First-principles data

Sr2InPO6(110) surface (space group Fm-3m), 5.4 Å thick film | PET-OMat-S (machine-learned potential) | γ_surf 0.4 J m-2
wurtzite magnesium sulfide(10-10) surface (space group P63mc), 10.5 Å thick film | LDA | ionization potential (IP) 6.6 eV
theta-alumina, neutral interstitial oxygen (O_i), 30-site supercell, μ_O at the O-rich limit | GGA-PBEsol | formation energy 2.0 eV
Ta3Se2S2 (space group Cm) | MACE-MPA-0 (machine-learned potential) | K0 110 GPa